When CuMnPdO4 [#74] is calculated with r2SCAN+U, the O 2p electron count per atom (filled states) is 5.0 and the VBM-referenced center of mass of the occupied O 2p partial DOS is -4.61 eV.
When Sc6Ru5In [Immm] is calculated with r2SCAN, the density of states at the Fermi energy is 0.37 per eV per atom.